Calculated properties

1. CsMnVCl6 (space group P312), (11-20) surface, 12.6 Å film: HSE06 hybrid DFT E_vac − E_CBM 4.78 eV
2. Zn6S5Se(10-10) surface (space group P31m, #157), 11.4 Å film: r2SCAN meta-GGA E_vac − E_CBM 3.33 eV
3. GaAlAsSb (space group Pmc21), (010) surface, 14.4 Å film: TASK E_vac − E_CBM 3.81 eV
4. AlGaN2, (010) surface slab, about 8 Å thick, with In for the outermost Ga: TASK E_vac − E_CBM 0.97 eV
5. InCrO3 (space group Pnma), (001) surface, 10.3 Å film: r2SCAN meta-GGA (remark: not the ground state) E_vac − E_CBM 4.18 eV
6. CuAcF6(11-20) surface (space group R-3m, #166), 7.1 Å film: HSE06 hybrid DFT E_vac − E_CBM 7.03 eV
7. CBiO3, 2D form: HSE06 hybrid DFT E_vac − E_CBM 2.60 eV
8. Mg2STe (space group I-42d), (110) surface, 10.7 Å film: r2SCAN meta-GGA E_vac − E_CBM 2.95 eV
9. WRh2O6(001) surface (space group P42/mnm, #136), 9.0 Å film: r²SCAN+SOC E_vac − E_CBM 4.25 eV
10. GaCdSbSe(11-20) surface (space group R3m, #160), 19.4 Å film: r2SCAN meta-GGA E_vac − E_CBM 4.07 eV
11. ZrMgN2, (001) surface slab, about 11 Å thick ({11-20} on the underlying hexagonal axes), with Cd for the outermost Mg: r2SCAN meta-GGA E_vac − E_CBM 2.38 eV
12. BaMg2S3 (space group Immm), (010) surface, 10.3 Å film: GGA-PBEsol E_vac − E_CBM 2.96 eV